cesium potassium bromide CsK$_3$Br$_4$ (space group Pm$\bar{3}$m)
functional: LAK
remark: doubtful: it includes the strain energy of another functional's geometry
KBr–CsBr mixing energy (Fm$\bar{3}$m endmembers as reference): 45.31 meV/atom

cesium potassium bromide Cs$_3$KBr$_4$ (space group Pm$\bar{3}$m)
functional: LAK
remark: doubtful: it includes the strain energy of another functional's geometry
KBr–CsBr mixing energy (Fm$\bar{3}$m endmembers as reference): 32.42 meV/atom